Calculated properties

Antisite arsenic on the gallium sublattice adjacent to antisite gallium on the arsenic sublattice in GaAs (gallium monoarsenide) (charge +1, spin 1/2, about Cs symmetry, nucleus: As with 4 Ga at 2.45 to 2.46 Å, 3.97 Å from the atom with the most spin, mean of 2 alike) was studied in DD-PBE0 on HSE06 geometries (remark: probably depends on the cell's size; sensitive to the k-mesh; the isotropic part lacks core polarization), where its ⁷⁵As isotropic hfcc equals 4.22 MHz and its axial component T of the As-75 hyperfine tensor (A∥ = a_iso + 2T) equals 8.86 MHz.